crystal & space group & case & theory & remark & result \\
\hline
MgSrZn$_{2}$ & R$\bar{3}$m & lattice parameters set to SrMgCu$_{2}$ values & HISS & without LO-TO splitting & top optical phonon 306 cm-1 \\
LuZnPO & R-3m & - & r²SCAN+D3(BJ)-ATM & - & volume 15.6 Å³/atom \\
ordered Cd$_{0.5}$Hg$_{0.5}$Se & Cm & - & PBEsol+D3(BJ) & - & calculated band gap 0.00 eV \\
MgGa2SiSb4 & I-42m & - & MGGAC & - & hole mass (harmonic mean over directions) 0.212 m_e \\